Simulation summary

optPBE-vdW gives neutral interstitial H in Y6ScGaN8 [No. 166] (48-atom cell, from the pure elements) (remark: doubtful: it includes the strain energy of another functional's geometry) a formation enthalpy of 0.49 eV.

HSE12 predicts that a (110) thin film of Sc3RuAg2 (about 9 Å thick (on the ordered crystal's own axes), with Mg for the outermost Ag) has a workfunction of 4.17 eV.

r2SCAN-L gives Co5Se8 [F-43m] a DOS within ~0.4 eV of E_F of 0.643 states/eV per atom.

DFT-r2SCAN predicts that CdAl2S3Se [No. 1] has a lattice parameter a of 5.625 Å, a unit-cell edge length b of 5.688 Å and a unit-cell edge length c of 6.467 Å.